First-principles data

tetragonal SrRhPdSn$_{2}$ (space group P4/nmm)
functional: r2SCAN
V$_{zz}$ at the Pd nucleus: 6.84 ×10²¹ V/m²
(V$_{xx}$ − V$_{yy}$)/V$_{zz}$ at the Pd site: 0.00
Pd quadrupolar coupling constant C$_{Q}$ (absolute value): 109 MHz
max. NQR freq. (Pd): 32.7 MHz

monoclinic YAu$_{8}$Zn$_{2}$ (space group C2/m)
functional: r2SCAN
average volume per atom: 17.7 Å³/atom

monoclinic C$_{4}$H$_{8}$ClN (space group P2$_{1}$/c)
functional: HSE06
calculated minimum direct band gap: 6.86 eV
calculated band gap including spin-orbit coupling: 6.81 eV

tetragonal Nb$_{4}$MoSb$_{4}$ (space group I4/m)
functional: r2SCAN
DOS at E$_{F}$: 0.43 per eV per atom

YAl3Cl12 (space group P3112)
functional: r2SCAN+rVV10 shifted to the HSE06 gap
n(0): 1.63
ion-clamped dielectric constant: 2.65
optical constant n at 589 nm: 1.65
Δn (long-wavelength limit): 0.009
refractive-index anisotropy at 589 nm: 0.010
V-number: 47

hexagonal La$_{3}$Pt$_{2}$Ga$_{3}$ (space group P-62m)
functional: r2SCAN
d$_{NN}$(Ga–Ga): 2.89 Å
minimum Pt–Ga interatomic distance: 2.99 Å
minimum La–Pt interatomic distance: 3.02 Å

monoclinic indium tantalate (space group C2/m)
functional: r2SCAN
C$_{46}$: 3.4 GPa

rhombohedral Ba$_{5}$Al$_{9}$ (space group R-3m)
functional: r2SCAN
formation energy: -0.28 eV per atom